ordered Ba₀.₅Sr₁.₅Zn (space group No. 99) by GGA-PBEsol → average volume per atom 36.5 A^3/atom
MoInO₄ (space group No. 65) by GGA-PBEsol → compression modulus 198 GPa
TiMo₃S₇Se (space group No. 6), tellurium at the sulfur position (site 6 of 7), 1 of 28 replaced by MACE-MPA-0 (machine-learned potential) (remark: doubtful: it includes the strain energy of another functional's geometry) → substitution energy 0.89 eV
V3Cr5 (space group P4/mmm), (110) surface, 6.1 Å film by LDA (remark: doubtful: it includes the strain energy of another functional's geometry) → surface energy γ 3.75 J/m²
MgCdSSe (space group No. 8) by LDA → hole effective mass (harmonic mean over directions) 0.422 mₑ
coesite (SiO₂), ytterbium at the silicon position (site 1 of 2), 1 of 8 replaced by r²SCAN → cell parameter a 7.706 Å, b lattice parameter 12.71 Å, c lattice constant 7.674 Å, avg. dopant–NN distance (4 neighbors) 2.065 Å, relative variation of the volume per atom 12.32 %
Ba₂Sr₂SnS₅ (space group No. 8) by LDA (remark: doubtful) → reflectance at 589 nm 16.77 %, Im(ñ) at 589 nm 0.018
Hf3V (space group Fm-3m) by GGA-PBEsol → computed electronic band gap 0.00 eV
Mg₂ZnSSe₂ (space group No. 36), (100) surface plane, slab thickness = 18.5 Å by r²SCAN → surface energy γ 0.54 J/m²
K₂Li₂PbO₄ (space group No. 12), neutral native lithium interstitial, 27 atoms/cell by HSE06 (remark: doubtful) → computed widest band gap in the vicinity of the Fermi level 2.597 eV
MgHf2Pd9 (space group P4/mmm), neutral Pd vacancy (site 4 of 4), 24-atom cell by r²SCAN → density of states N(E) averaged over approximately EF ± 0.4 eV 0.406 states/eV per atom
Sn₂HgS₃ (space group No. 139), neutral mercury vacancy, 30 atoms/cell by r²SCAN → density of states N(E) averaged over approximately EF ± 0.4 eV 0.231 states/eV per atom